{"compound": "clean Al(111)", "system": "surface Al atom (bonded to 9 Al, and to O and N of the adsorbate; 0.2 Å above the adsorbate-free surface's top heavy atom) beside intact adsorbed NO, surface concentration Γ = 0.91 nm⁻²", "method": "RPBE ΔSCF on r²SCAN+rVV10 geometries", "remark": "its lab check passed, but had no case like this; at best metastable, as a reacted form is lower", "core-level Al 2p3/2 binding energy (from the Fermi level, calibrated to one measured line) [eV]": 72.92, "core-level Al 2p3/2 binding-energy shift (relative to the substrate's own line) [eV]": 0.28}
{"compound": "NH3-assisted hydrolysis of the Si–Si bond in the silicon cluster model SiH2(OH)-SiH3 in aqueous solution", "system": "3 additional explicit water molecules, 1 M etchant, associative mechanism", "method": "ωB97M-V/SMD//B3LYP-D4", "remark": "this method missed its lab check", "Gibbs energy of the reactant complex relative to the separated reactants (25 °C) [kJ/mol]": 21.8, "Gibbs energy of the first transition state relative to the separated reactants (Si-O forms and H transfer, 25 °C) [kJ/mol]": 49.0, "Gibbs energy of the first intermediate relative to the separated reactants (adduct, 25 °C) [kJ/mol]": 43.1, "Gibbs energy of the second transition state relative to the separated reactants (Si-Si breaks, 25 °C) [kJ/mol]": 53.4, "Gibbs energy of the second intermediate relative to the separated reactants (with the bond broken and a new group on the center, 25 °C) [kJ/mol]": 27.8, "Gibbs energy of the third transition state relative to the separated reactants (H transfer, 25 °C) [kJ/mol]": 31.5}
{"compound": "amorphous Si44O66 cell representing SiOₓ at x = 1.5", "system": "one triplet O2 molecule, at the minimum-energy site of one simulation cell, centre 3.03 Å from the closest atom of the guest-free glass, closest contact O···O = 3.10 Å", "method": "rev-vdW-DF2 on r²SCAN+rVV10 geometries", "remark": "not checked against measurements; the glass is a bond-switching model; the search can miss sites where the gas takes an electron or reacts", "solution energy (from the free gas, negative if bound) [eV]": -0.24}
{"compound": "InGaZnO4 in the amorphous state", "system": "Zn atom (neighbours O at 1.96, 1.99, 2.12 and 2.43 Å; H at 1.62 Å; nearest metal Ga at 2.78 Å; 1.62 Å from the defect) at an O vacancy with one H 2.1 Å away (charge -1; as H on metal; the missing O was bonded to 1 Ga and 2 Zn; the metals nearest to the vacant site are Zn at 1.4 Å, Ga at 1.6 Å, Zn at 2.8 Å, Zn at 3.4 Å and Zn at 3.6 Å)", "method": "LAK ΔSCF on r²SCAN geometries", "remark": "not checked against measurements; a learned potential made the glass; metals trap two of the electrons, and in HSE06 such forms are almost never as stable as charge +1; without the cell's charged background, about 0.2 eV higher per unit of positive charge", "core-level Zn 2p binding-energy shift (relative to its element's mean in the defect-free film) [eV]": -0.47}
{"compound": "amorphous In-Zn-O with In:Zn = 1:5", "system": "O atom (bonded to 4 Zn; 3.00 Å from the defect) at interstitial H (charge +1; as a hydroxyl; nearest metals Zn at 2.3 Å, Zn at 2.4 Å, Zn at 2.6 Å, Zn at 2.7 Å and Zn at 2.8 Å)", "method": "r2SCAN meta-GGA", "remark": "not checked against measurements; a learned potential made the glass; includes a lasting rearrangement of the glass; without the cell's charged background, about 0.2 eV higher per unit of positive charge; with the core hole its sign may differ", "initial-state O 1s binding-energy shift (relative to its element's mean in the defect-free film) [eV]": -0.06, "initial-state O 1s binding-energy shift (relative to the same atom without the defect) [eV]": 0.03}
{"compound": "amorphous In-Ga oxide (In:Ga = 1:1)", "system": "O atom (neighbours Ga at 1.86 Å (which has 4 O), In at 2.20 Å (6 O), In at 2.30 Å (3 O), In at 2.56 Å (6 O); 5.27 Å from the defect) at an O vacancy holding one H (charge 0; as H on metal; the missing O was bonded to 3 In and 1 Ga; nearest metals Ga at 2.1 Å, In at 2.5 Å, In at 2.7 Å, In at 3.2 Å and In at 3.2 Å)", "method": "r2SCAN meta-GGA", "remark": "a learned potential made the glass; this form is never the stable one in HSE06", "net s spin on the atom (in its PAW sphere) [electrons]": 0.005, "net p spin on the atom (in its PAW sphere) [electrons]": 0.049}
{"compound": "GaN(10-10), with one F on each top Ga and one H on each top N", "system": "Hf atom (in Cl4Hf; bonded to 4 Cl, and to 2 F of the surface) of reacted HfCl4 (turned into Cl4FHf (with F from the slab, on F and Ga)), surface concentration Γ = 1.01 nm⁻²", "method": "r²SCAN+rVV10", "remark": "other products may be lower", "shortest bond length Hf-Cl [Å]": 2.31, "longest bond length Hf-Cl [Å]": 2.89, "shortest bond length Hf-F (to the surface) [Å]": 1.95, "longest bond length Hf-F (to the surface) [Å]": 2.22, "height above the adsorbate-free surface's top heavy atom [Å]": 1.9}
{"compound": "additional Cl atom in a-TaC", "system": "in one cell, at the highest saddle of the easiest endless path, with nearby atoms Ta 2.36, Ta 2.39, Ta 2.44, C 2.50, C 2.50, Ta 2.86, Ta 2.97 Å away, without zero-point energy", "method": "RPBE on rescaled r²SCAN geometries", "remark": "not checked against measurements; an unconverged hop may be higher; for H in metallic glasses such barriers are mostly above the measured ones; a learned potential made the glass", "activation energy of permeation (per atom, from Cl2 gas) [eV]": 4.42}